First-principles data

Within r²SCAN, Cu on a BP(001) substrate is found to have an interface energy of 1.35 J/m².
Within r²SCAN, Ni on ZnSe(001) is found to have an interface energy of 1.44 J/m².
Within r²SCAN, Mg on an InAs(001) substrate is found to have an interface energy of -0.521 J/m².
Er on ZnTe(001) was studied in r²SCAN, where its interface energy equals -1.71 J/m².